First-principles data

## Cs<sub>2</sub>MnS<sub>2</sub> (cesium manganese sulfide) (Ibam)
a test of r2SCAN+rVV10's magnetic order (no splitting calculated) results
HSE06 mean altermagnetic band splitting: 0.000 eV